lone hafnium adatom on suspended monolayer graphene with a subnanometre pore of one missing C6 ring, its 6 rim atoms replaced by oxygen, where it lands by r2SCAN+rVV10 (remark: the spin state depends on the k-mesh) → site-projected moment of Hf (Hirshfeld scheme) 2.58 μB, net spin moment 2.13 μB